Formula; Space group; Case; measured; Method; Remark; Result
Fe₂Pt₇; P3̄1m; -; -; GGA-PBEsol; -; "density of states within about 0.2 eV of the Fermi level 0.935 states/eV per atom; spin polarisation near the Fermi level -23.42 %; largest spin moment on one atom 3.089 μB; orbital moment of the most magnetic element 0.079 μB"
B2 MnPd; Pm-3m; +2.4% biaxial strain in the (001) plane; unstrained MnPd (CuAuI type, P4/mmm): ordered moment = 4.4 μB (for Mn, 298 K, neutron diffraction); HSE; not the ground state; "density of states within about 0.2 eV of the Fermi level 0.299 states/eV per atom; spin polarisation near the Fermi level -21.39 %; largest spin moment on one atom 4.480 μB; mean in-plane stress, positive in tension 1.201 GPa"
Co₂PdGeSi₂; P4/mmm; -; -; GGA-PBEsol; -; "density of states within about 0.2 eV of the Fermi level 0.656 states/eV per atom; spin polarisation near the Fermi level -35.57 %; largest spin moment on one atom 0.507 μB"
2H-tantalum diselenide; P6₃/mmc; under uniaxial strain of +2.4% in the [11̄00] direction; -; DFT-LDA; -; density of states within about 0.2 eV of the Fermi level 0.846 states/eV per atom